ωB97M-V/C-PCM//B3LYP-D4 with no outer waters run on the aqueous half-reaction [VOF3(OH)(H2O)]⁻ + H⁺ + e⁻ ⇌ [VOF3(H2O)]⁻ + H2O (remark: the same calculation in ωB97M-V/SMD missed its lab check) finished: standard redox potential (vs. SHE) = 1.16 V
r²SCAN on r²SCAN+rVV10 geometries run on hydroxylated bixbyite In2O3(111), with 3.4 bridging OH per nm², Cl atom (in Cl3Hf; bonded to Hf; one of 3 alike) of the adsorbed product of the step O-H* + HfCl4 → O-HfCl3* + HCl, coverage 0.56 per nm² (remark: the product may have lower forms) finished: Bader charge on Cl in the ground state = -0.63 e, Bader charge of Cl with the core hole (hole charge included) = 0.10 e, screening electrons gained by the adsorbate with the core hole (Bader count, which overstates charge transfer) = 0.18, range of initial-state Cl 2p3/2 core-level shifts among like atoms (max − min) = 0.28 eV